Ni2Bi in Fd-3m was studied in optB88-vdW, where its ΔHf equals 0.23 eV per atom.

Within PET-OMat-S (machine-learned potential), Hf3Rh in Fm-3m is found to have a ΔHf of -0.18 eV per atom.

Cu2CdIn2Se5 in Cm was studied in GAM, where its ΔHf equals -0.35 eV per atom.

NiCu4 in I4/m was studied in PET-OMat-S (machine-learned potential), where its ΔHf equals 0.00 eV per atom.

SrCaTi2SnO8 in Cm was studied in DFT-HSE06, where its ΔHf equals -2.87 eV per atom.

Within PET-OMat-S (machine-learned potential), HfCo2Au in P4/mmm is found to have a ΔHf of -0.31 eV per atom.

ordered Mg0.25Hg0.5Zn0.25Se0.25Te0.75 in Cm was studied in DFT (LDA) (remark: doubtful: it includes the strain energy of another functional's geometry), where its ΔHf equals -0.39 eV per atom.

La2AlTe in P4/mmm was studied in TM, where its ΔHf equals -0.85 eV per atom.

ScInN2 in R-3m was studied in WC (remark: doubtful: it includes the strain energy of another functional's geometry), where its ΔHf equals -1.15 eV per atom.

Within DFT-PBEsol, Mg2Cd2Hg2Te5S in C2 is found to have a ΔHf of -0.50 eV per atom.

Within SevenNet-0 (machine-learned potential), Pt2AuZn in Pmm2 is found to have a ΔHf of -0.22 eV per atom.

Within DFT-PBEsol, Ti3GaC in Cmcm is found to have a ΔHf of -0.74 eV per atom.

Within PET-OMat-S+D3(BJ) (machine-learned potential), CaAgSCl in R-3m is found to have a ΔHf of -1.60 eV per atom.

Within r²SCAN+D3(BJ), YSbO4 in P21/c is found to have a ΔHf of -2.63 eV per atom.

Within MACE-MPA-0 (machine-learned potential), Ge2Si3C2 in R3m is found to have a ΔHf of 0.34 eV per atom.

Within PET-MAD-S 1.6+D3(BJ) (machine-learned potential), Ba2AgP in R3m is found to have a ΔHf of -0.78 eV per atom.

Within DFT-PBEsol, GaNbF6 in Fm-3m is found to have a ΔHf of -2.77 eV per atom.

Cr2IrAu5 in I4/mmm was studied in DFT-r2SCAN, where its ΔHf equals 0.02 eV per atom.

ZnSc2GeN4 in I-4 was studied in DFT-r2SCAN, where its ΔHf equals -1.05 eV per atom.

Within PET-OMat-S (machine-learned potential), Ti2PdFeZn2In2 in P-4m2 is found to have a ΔHf of -0.20 eV per atom.

PtNi5Sn2 in I4/mmm was studied in DFT (LDA), where its ΔHf equals -0.27 eV per atom.

Within DFT-r2SCAN, ordered Cd0.75Zn0.25Se in P3m1 is found to have a ΔHf of -0.76 eV per atom.

GaAlAsSb in P3m1 was studied in DFT-r2SCAN, where its ΔHf equals -0.36 eV per atom.

Be2Si2P3Sb in C2 was studied in optB88-vdW (remark: doubtful: it includes the strain energy of another functional's geometry), where its ΔHf equals -0.26 eV per atom.

Within PET-OMat-S (machine-learned potential), LaRhSiN in P4/nmm is found to have a ΔHf of -1.31 eV per atom.

Within PET-OMat-S (machine-learned potential), NbPd5Zn in P4/mmm is found to have a ΔHf of -0.38 eV per atom.

Within DFT-r2SCAN, CsBiTe2 in R-3m is found to have a ΔHf of -0.74 eV per atom.

Within PET-MAD-S 1.6 (machine-learned potential), SrAu2ZnSn in I-4m2 is found to have a ΔHf of -0.56 eV per atom.

Within r²SCAN+rVV10, K2ScSbTeS3 in Pm (remark: doubtful: it includes the strain energy of another functional's geometry) is found to have a ΔHf of -1.33 eV per atom.

Within DFT-HSE06, NbRhPtPd in I-4m2 is found to have a ΔHf of -0.69 eV per atom.

HgIn2Se2Te2 in C2 was studied in DFT-HSE06, where its ΔHf equals -0.49 eV per atom.

W2Ru2CN in Imm2 was studied in DFT (LDA) (remark: doubtful: it includes the strain energy of another functional's geometry), where its ΔHf equals 0.07 eV per atom.